Computed values

1. CsLaCdTe3 in #63, under uniaxial strain of +0.75% in the [100] direction: hybrid DFT (HSE06) calculated band gap Eg 2.5 eV
2. C16H12N8Se2 in #2: HSE06+D3(BJ) (remark: doubtful: the cell isn't fully relaxed) calculated band gap Eg 2.8 eV
3. Zr5CdPb3 in #193: HSEsol calculated band gap Eg 0.0 eV
4. Mo3S2Se4 in #8: GFN1-xTB (tight binding) calculated band gap Eg 1.3 eV
5. NbSn2SSe5 in #156: HSE06+D3(BJ) calculated band gap Eg 0.0 eV
6. C6H8Cl2N2Pt in #13: LAK calculated band gap Eg 1.8 eV
7. Ti2Co5NiAl4 in #139: HSE12s calculated band gap Eg 0.0 eV
8. NaFeSb2O6 in R3: DFT (PBEsol) (remark: not the ground state; doubtful: it relaxed to a cell whose proportions differ from the given one's by over 8%) calculated band gap Eg 0.3 eV
9. ordered La3In0.5Ga0.5 in #187, pressurized to 3 GPa: hybrid DFT (HSE06) calculated band gap Eg 0.0 eV
10. Ti9O17 in #2, +1% (010) biaxial strain: GFN1-xTB (tight binding) calculated band gap Eg 0.0 eV
11. TaNbCr2Mo2 in Imm2: WC calculated band gap Eg 0.0 eV
12. HfZrV6Ge4 in Amm2, +2.4% biaxial strain in the (001) plane, other dimensions held: HISS calculated band gap Eg 0.0 eV
13. C2H5NO2 in #1, pressurized to 4 GPa: PBEsol+D3(BJ)-ATM+SOC calculated band gap Eg 4.7 eV
14. Zn2GePbP4 in #82: hybrid DFT (HSE06) calculated band gap Eg 1.1 eV
15. tetragonal tungstia in #130, under uniaxial strain of +3.6% in the [100] direction: optB88-vdW calculated band gap Eg 0.4 eV; vs lab value: unstrained WO3 (P21/c): band gap 2.7 eV (indirect)
16. IAtCl2 in #2: HSE06+D3 calculated band gap Eg 1.5 eV
17. Nb3Cr5 in #65: DFT (r2SCAN) calculated band gap Eg 0.0 eV
18. RbRuO2 in #15, pressurized to 1.5 GPa: hybrid DFT (HSE06) calculated band gap Eg 1.0 eV
19. TiCo in #221, under uniaxial strain of -1.2% in the [111] direction: LDA (VWN) calculated band gap Eg 0.0 eV; vs lab value: unstrained TiCo (Pm-3m): band gap 0 eV (a metal, no gap)
20. C18H12N2O2 in #5: HSE06+D3(BJ) calculated band gap Eg 3.7 eV
21. alpha-Ga4GeO8 in C2/m: GLLB-SC calculated band gap Eg 4.6 eV
22. pyrochlore calcium pyrotantalate, (001) plane strained biaxially by +2%, remaining dimensions unchanged: DFT (r2SCAN) calculated band gap Eg 2.6 eV
23. CaCoNiGe2 in I-4m2, -1% biaxial strain in the (001) plane: HSEsol calculated band gap Eg 0.0 eV
24. Rn in Im-3m: rVV10 calculated band gap Eg 4.3 eV